formula, space group, system, method, remark, result
the reaction CH3C(O)NCH2* + O* → CH3C(O)NCH* + OH* on Cu(111), -, -, rev-vdW-DF2, not checked against measurements, "energy change of the surface reaction, each species adsorbed on its own 0.20 eV"
amorphous InGaZnO4, -, "O atom (of a hydroxyl; neighbours Ga at 2.02 Å (which has 5 O), In at 2.28 Å (6 O), In at 2.33 Å (5 O); H at 0.983 Å; 0.98 Å from the defect) at interstitial H (charge +1; as a hydroxyl; nearest metals In at 2.5 Å, In at 2.7 Å, In at 2.7 Å, Ga at 2.7 Å and Ga at 2.8 Å), 1 eV smearing, energy calibration from the experimental ZnO peak position", r2SCAN with a full core hole, not checked against measurements; a learned potential made the glass, oxygen K-edge photoabsorption cross section at peak 1 of 4 1.18 Mb; O K-edge XAS intensity at the top of peak 2 of 4 (as a cross section) 0.98 Mb; O K-edge absorption cross section at the 3rd of 4 peaks 1.01 Mb; peak absorption cross section σ_peak at the oxygen K edge (4th peak out of 4) 0.54 Mb
amorphous Al2O3 surface with OH at an areal density of 7.2 nm⁻², -, "C atom (bonded to 2 H, and to O and Al of the surface) of intact adsorbed CH2, surface coverage 0.90 nm⁻²", PBEsol ΔSCF on r2SCAN+rVV10 geometries, "not checked against measurements; one small patch, and a learned potential made the glass; the surface is metastable, as it has a lower form; at best metastable, as a reacted form is lower; a bond of the surface opens", carbon 1s core-electron binding energy shift (ΔCEBE) from C bonded to 4 H in gaseous CH4 -0.46 eV
O3 on chlorinated monoclinic HfO2(-111) with 2.3 singly coordinated (terminal) and 6.9 bridging Cl per nm², -, molecularly adsorbed at 0.76 per nm², r2SCAN+rVV10, "at best metastable, as a reacted form is lower in r2SCAN+rVV10", "deformation energy of the substrate 0.01 eV; adsorbate contribution to the deformation energy 0.00 eV; interaction energy of adsorbate and substrate frozen in their adsorbed geometries -0.28 eV; ΔE_c,nl on adsorption (nonlocal dispersion term) -0.15 eV; ΔZPVE upon adsorption 0.03 eV; highest harmonic vibrational frequency of the adsorbate 1226 cm-1"
InAl7N8, "Cm, no. 8", "iridium replacing aluminum (Ir_{Al}), at the 4b lattice site of an ordered alloy, with 4 nitrogen neighbours averaging 1.90 Å from the site, atoms exchanged with the pure elemental phases", HSE06, a hybrid suits this metal reservoir poorly; not checked against measurements, "E_f(q = -2, E_F = E_VBM) 14.04 eV"
pristine Ru(0001), -, "reaction Ru(tmm)(CO)3 → Ru(tmm)(CO)3* (between the inhibitors; Ru(tmm)(CO)3 = tricarbonyl(trimethylenemethane)ruthenium) at a full inhibitor layer of thiophene (bound by thiophene → C4H4S*; 2.5 per nm²), less one molecule per cell,, 1.57 nm² supercell", r2SCAN+rVV10, not checked against measurements, "ΔE, separated reactants → adsorbed products -1.92 eV"
cyclo[CH2CH2CHCHCH]* on Si-terminated CoSi2(111), -, -, rev-vdW-DF2, -, net adsorbate charge (Bader partitioning of the electron density) -0.88 e; adsorption-induced work function shift Δφ for a surface area of 1.12 nm² per adsorbate -0.79 eV; highest harmonic wavenumber of the adsorbate 3005 cm-1
a-SiO2 slab with 4.1 surface OH per nm², -, "reaction O-[C3H9Si]* + AlEt3 → O-AlEt2* + [C3H9Si]Et (AlEt3 = triethylaluminium) at a full inhibitor layer of (dimethylamino)trimethylsilane (bound by SiMe3(NMe2) + H* → SiC3H9* + C2H7N; 2.8 per nm²), less one molecule per cell,, 1.45 nm² supercell", r2SCAN+rVV10, one patch of a glass that a learned potential made; the slab has a lower form, TS bond length of the reacting Si–C pair 2.27 Å; TS bond length of the reacting Al–O pair 1.93 Å; TS bond length of the reacting Si–O pair 1.94 Å; TS bond length of the reacting Al–C pair 2.24 Å
dissociation of adsorbed BCl into adsorbed B and Cl on Mo(110), -, -, rev-vdW-DF2, -, "B–Cl distance in the transition state, breaking bond 2.20 Å; TS imaginary mode frequency with a frozen slab (absolute value) 184 cm-1; net charge on the adsorbate at the saddle point (Bader partitioning) -0.99 e; ZPE correction to the forward barrier -0.01 eV"
gas-phase ligand exchange Al(CH3CH(CH3)O)(CH3)2 + SiH2Cl2 → Al(CH3)2Cl + SiH2ClOCH(CH3)2, -, -, ωB97X-D3(BJ), -, ΔS of reaction at 1 bar and 298 K -3.3 J/(mol K); zero-point energy correction to the reaction enthalpy 1.6 kJ/mol
the gas-phase dissociative ionization e⁻ + NH3 → NH2⁺ + H + 2 e⁻, -, -, B2GP-PLYP-D3(BJ)//ωB97X-D3(BJ), this method's mean absolute error is over its lab check's limit, thermochemical reaction threshold ΔE(0 K) 15.53 eV
Y5Ge3C, "P63/mcm, no. 193", after r2SCAN structural relaxation, PBEsol, -, ballistic conductance per unit area across the (0001) plane 0.435 ×10¹⁵ S/m²; ballistic conductance per unit area across the (10-10) plane 0.165 ×10¹⁵ S/m²; ballistic conductance per unit area across the (11-20) plane 0.165 ×10¹⁵ S/m²; ballistic conductance per unit area across the (10-11) plane 0.349 ×10¹⁵ S/m²